Computed values

- Cd1 Pb1 S1 Se1 [R3m], +3% equibiaxial strain in (11-20): DFT-PBEsol energy difference ΔE with respect to the unstrained lattice 11.71 meV atom⁻¹, mean in-plane normal stress in the tension-positive convention 2.581 GPa